Simulation summary

PtS in P42/mmc, neutral S vacancy, S-rich | r2SCAN | energy of formation: 3.9 eV
orthorhombic LaTaO4 | HSE06 | calculated band-gap energy: 5.1 eV